the [Fe(C2H8N2)2(H2O)2]³⁺ complex in water (octahedral, doublet, ligand bound by 4 amine N; ligand, in any protonation state: ethylenediamine) was studied in B3LYP-D4/C-PCM with 12 explicit outer waters, where its mean coordination bond length ⟨Fe–N(amine)⟩ equals 1.995 Å, its ⟨r(Fe–OH2)⟩ equals 1.965 Å, its H-bond count with outer waters (solute as donor) equals 10 and its hydrogen-bond number NHB (donor: outer waters, acceptor: solute) equals 1.